When a surface Ge atom (bonded to O and 3 Ge; 1.7 Å below the surface's top heavy atom; one of 4 alike) of Ge(100)-(2×1) with every dimer capped by one OH and one H, the OH groups aligned on one side of the row is calculated with r2SCAN+rVV10, the germanium–oxygen bond length is 1.80 Å, the length of the shortest germanium–germanium bond is 2.44 Å and the maximum Ge–Ge bond length is 2.51 Å.